Simulation summary

Ga₆Al₂PNAs₆ (Amm2) by MS0 (remark: doubtful: it includes the strain energy of another functional's geometry) -> Ga₃AlPAs₃–Ga₃AlNAs₃ mixing energy (Pmm2 endmembers as reference) -1.891 meV/atom